First-principles data

When the reaction HF(g) → F(surface) + 1/2 H2(g) on F/Ru(10-10) with 4.4 F atoms nm⁻² adsorbed on the originally clean surface (0.92 nm² surface cell) is calculated with RPBE//r2SCAN+rVV10 (remark: r2SCAN+rVV10 missed its lab check; its electronic state is in doubt; r2SCAN+rVV10's magnetism here may be an artefact), the average reaction energy from zero to this coverage is -0.36 eV. We ran PBE0-D3(BJ)//ωB97X-D3(BJ) on the protolysis reaction ScBr3(g) + HN(CH3)2(g) → Sc(N(CH3)2)Br2(g) + HBr(g) (remark: the same calculation in ωB97M-V missed its lab check on transition metals' reaction enthalpies) and found that its enthalpy of reaction at 298 K is 77.1 kJ mol⁻¹. We ran optB88-vdW//rev-vdW-DF2 on HCOOH(ad) → CHOH(ad) + O(ad) on Mo(110) with toluene precoverage 1.1 nm⁻² (surface cell area 1.75 nm²) (remark: not checked against measurements) and found that its energy of reaction with all species adsorbed separately is -0.98 eV. When S added to a threefold-coordinated Si atom (bonded to three C) near the interface of SiO2 with the polar surfaces of 4H-SiC (interface 1 (SiO2 on the silicon face, (0001), of 4H-SiC), 0.8 Å into the 4H-SiC) is calculated with HISS (remark: one site in one model; the site was built around H, so may be tight; a lower structure may be missing; the passivant also bonds to other atoms; its depth differs with its charge; not checked against measurements), the energy released on binding a free S atom, with the defect in charge state +1 both before and after is 1.59 eV and the binding energy with respect to free atomic sulfur (positive when bound) for EF at the valence band edge of 4H-SiC is 1.59 eV. We ran harmonic transition-state theory on r2SCAN+rVV10//rev-vdW-DF2 on the dissociative step O2* → 2 O* on the Rh(211) slab precovered to 1.7 MeCp nm⁻² (surface cell area 1.78 nm²) (remark: the same calculation in rev-vdW-DF2 missed its lab check on clean surfaces' barriers; the layer has a lower arrangement that the search missed; counts from the reactant's rearranged layer; the top may be too high, as its layer is in a higher form than the reactant's; any barrier to entering the layer is left out; the slab's lower magnetic state isn't used) and found that its log₁₀ of the reaction probability per gas-surface collision at 300 °C, without blocking by the layer is 0.0. We ran ωB97M-V/C-PCM//B3LYP-D4 on the aqueous cleavage of the Si-O bond of Si(OH)2F-OSi(OH)3 (a cluster model of SiO2) by H3PO4 with H3O⁺ (3 further explicit waters, etchant at 1 mol/L, its parts already together, an alternative to the lowest path found, associative path) (remark: this method missed its lab check) and found that its activation free energy at 25 °C (largest rise from the reactants or any earlier minimum) is 74.4 kJ mol⁻¹. When the reaction AlMe2(OiPr) → AlMe(OiPr)* + Me* (dissociative adsorption) on clean Cu(111) (0.88 nm² surface cell) is calculated with transition-state theory on r2SCAN+rVV10 (remark: this method missed its lab check on barriers), the log10 of the rate constant in s⁻¹ from the adsorbed state at 100 °C is 8.4, the log10 of the rate constant in s⁻¹ from the adsorbed state at 200 °C is 9.3, the log10 of the rate constant in s⁻¹ from the adsorbed state at 300 °C is 9.9 and the log10 of the rate constant in s⁻¹ from the adsorbed state at 400 °C is 10.3. When Ga at an Ti site in a-TiSi (site-averaged) is calculated with PBEsol on r2SCAN geometries (remark: not checked against measurements; a learned potential made the glass), the E_f of the substitutional defect relative to bulk Ga and bulk Ti is 1.20 eV. When an ordered alloy with Sb on 1 of 16 Ge sites in Ge (Fd-3m) (electrically neutral R3m cell of Ge15Sb, tensile test along [111], fully relaxed apart from the imposed strain) is calculated with PBEsol (remark: not checked against measurements; earlier instabilities weren't tested), the ideal tensile strength (first maximum of the true stress) is 11.6 GPa, the ε_eng at peak tensile stress is 18.6 % and the relative change in theoretical tensile strength σth vs. the pure host is -14.4 %. When the aqueous Ge(OH)-OGeOH + HF2⁻ reaction (Ge–O cleavage, GeO cluster model) (associative pathway, 3 additional explicit waters, etchant concentration 1 mol/L) is calculated with LC-ωPBE-D3(BJ)/SMD//B3LYP-D4 (remark: this method missed its lab check), the free energy of the pre-reaction complex with respect to the isolated reactants at 25 °C is 31.3 kJ mol⁻¹, the G_rel of the 1st intermediate (adduct, T = 25 °C, referenced to separated reactants) is -15.0 kJ mol⁻¹, the ΔG(separated reactants → TS2) at 25 °C (H transfer) is -7.7 kJ mol⁻¹, the Gibbs free energy change from the separated reactants to the second intermediate, an adduct, at 25 °C is -16.9 kJ mol⁻¹, the Gibbs energy of the third transition state relative to the separated reactants (2 Ge-O bonds form and Ge-O breaks, 25 °C) is 33.7 kJ/mol and the Gibbs free energy of the product complex relative to the separated reactants at 25 °C is -40.4 kJ mol⁻¹. We ran harmonic transition-state theory on optB88-vdW//rev-vdW-DF2 on Hf(NH3)Br3(ad) → Hf(HBr)(NH2)Br2(ad) on HfN(100) (Hf/N-terminated) (remark: the same calculation in rev-vdW-DF2 missed its lab check on barriers; a structure isn't fully relaxed; a bond is so stretched that an adsorbate may be little more than its pieces) and found that its log10 kb(300 °C) in s⁻¹, backward reaction is 7.1. When a vanadium substitutional on Si next to H at an interstitial site in 4H-SiC (Si(k) site, total magnetization 1 μ_B (q = +1) and 2 μ_B (q = 0)) is calculated with HISS (remark: such values missed their lab check), the emission linewidth at 0 K for electron capture by the +1 charge state is 0.36 eV and the full width at half maximum of the emission band at 0 K for hole capture at charge 0 is 0.33 eV. We ran DD-PBE0 on HSE06 geometries on the Cl-Sc pair (Cl_O–Sc_Zr) in monoclinic ZrO2 (P21/c) (charge -1, spin 1/2, on the O site with 3 Zr at a mean 2.09 Å, about C1 symmetry, nucleus: Zr with 7 O at 2.05 to 2.30 Å, 3.29 Å from the atom with the most spin) (remark: not checked against measurements) and found that its ⁹¹Zr nuclear quadrupole coupling constant (NQCC) is -21.1 MHz. When the reaction O-AlMe(OH)* + H2O → O-Al(OH)2* + CH4 (co-reactant's ligand exchange; following O-H* + AlMe3 → O-AlMe2* + CH4 and then O-AlMe2* + H2O → O-AlMe(OH)* + CH4; the grafted Al is bonded to one O and one OH of the surface) on α-cristobalite SiO2(101) surface with 4.9 single silanol groups/nm² (1.63 nm² supercell) is calculated with transition-state theory on RPBE//r2SCAN+rVV10 (remark: r2SCAN+rVV10 missed its lab check on barriers), the log10 of the rate constant (s⁻¹) for reaction from the adsorbed state at 400 °C is 3.5. When a gain peak (mostly the As-H stretch of AsH2 bonded to Ge) in the infrared difference spectrum (after less before, reacting groups only, field normal to the surface, 20 cm-1 line width) of the step AsH3(g) → AsH2* + H* (at the two atoms of one dimer (bare Ge and bare Ge)) on clean Si(001)-2×1, with its top two layers of Ge (cell area 2.4 nm²) is calculated with r2SCAN+rVV10 (remark: the product may have lower forms), the wave number (harmonic) is 2146 cm^-1. We ran BEEF-vdW on rev-vdW-DF2 geometries on an ordered monolayer of the carboxylic acid C7HF5O2 (R-COOH → RCOO* + H*, R = pentafluorophenyl, H* on a surface anion) on adsorbate-free monoclinic HfO2(001) surface (remark: not checked against measurements; the surface may rebuild to a lower form; a small difference, which magnifies errors; at one density or more, includes a rearrangement of the surface; at one density or more, the reference surface relaxed to a lower form) and found that its energy change per molecule added on taking the packing density from 1.90 to 2.53 per nm² (negative if energy is released) is -2.5 eV.